[harmonic transition-state theory on optB88-vdW//rev-vdW-DF2] dissociation of Rh(cyclo[C(CHCH3)CHCHCHCH])(CHD)* into Rh(CHD)* and cyclo[C(CHCH3)CHCHCHCH]* on the Rh(111) surface, chd: 1,3-cyclohexadiene (remark: the same calculation in rev-vdW-DF2 missed its lab check on barriers; an adsorbate's ring lies on the surface, and has nearly left its metal): log₁₀ of the forward rate constant kf (s⁻¹) at 200 °C = 6.8, log₁₀ of the forward rate constant kf (s⁻¹) at 300 °C = 8.0, log₁₀ of the forward rate constant kf (s⁻¹) at 400 °C = 8.8